At the HSE06 level, germanium on the silicon site (site 3 of 9) in ordered Sn₀.₂₅Si₀.₇₅ [P3m1, trigonal] (1 of 27 replaced) shows a density of states within about 0.4 eV of the Fermi level of 0.052 states/eV per atom.
At the HSE06 level, ZrPd2Cu [Pmmn] shows a density of states within about 0.4 eV of the Fermi level of 0.334 states/eV per atom.
According to r2SCAN, potassium on the strontium site in ZnRuSr₂O₆ [C2/m, monoclinic] (1 of 8 replaced) (remark: doubtful: two programs disagree under PBEsol) has a density of states within about 0.4 eV of the Fermi level of 0.333 states/eV per atom, a spin polarisation near the Fermi level of 94.85 % and a net spin moment of the cell of 7 μB.
According to HSE06, silver on the nickel site in Sn₄AuNi₂ [R-3m, rhombohedral] (1 of 8 replaced) has a density of states within about 0.4 eV of the Fermi level of 0.317 states/eV per atom.
According to HSE06, ruthenium on the gallium site in MAX-phase GaTi₂N (1 of 8 replaced) has a density of states within about 0.4 eV of the Fermi level of 0.291 states/eV per atom.
At the optB88-vdW level, Sc7Ga3N2 [Cmmm] shows a density of states within about 0.4 eV of the Fermi level of 0.505 states/eV per atom.
At the PBEsol level, Ni substituting for Hf in AlB2-type HfB2 [P6/mmm] (1 in 8) shows a density of states within about 0.4 eV of the Fermi level of 0.198 states/eV per atom.
At the HSE06 level, copper on the ruthenium site in Ga₂Ru₂YC [P4/mmm, tetragonal] (1 of 8 replaced) shows a density of states within about 0.4 eV of the Fermi level of 0.327 states/eV per atom.